DFT results

Crystal	Space group	System	Functional	Result
Sc3Te2Se	C2/m	-	r²SCAN	volume 23.8 Å³ per atom
FeCo4Ga	P3m1	(10-12) surface, slab: large	learned potential, on a structure that it relaxed and DFT didn't	adsorption energy of C by a learned potential, on a structure that it relaxed and DFT didn't 1.64 eV; adsorption energy of O by a learned potential, on a structure that it relaxed and DFT didn't -0.44 eV; adsorption energy of C less that of O by a learned potential, on a structure that it relaxed and DFT didn't 2.088 eV
rhombohedral Y2Co15Ga2	R-3m	-	r²SCAN	density 8.15 g/cm³; energy above competing phases 71 meV/atom; cohesive energy 4.55 eV/atom; states at Fermi level 0.67 per eV per atom
monoclinic Pb2Mg(BO3)2	C2/c	-	r²SCAN	volume 11.9 Å³ per atom